Simulation summary

r²SCAN+rVV10 gives the (111) surface of SrAl4O7 (C2/c) an ionization potential (IP) of 5.78 eV. r2SCAN meta-GGA predicts that zinc fluorotitanate (ZnTiF₆) (R-3) has a magnetization M of 0.00 μ_B/atom.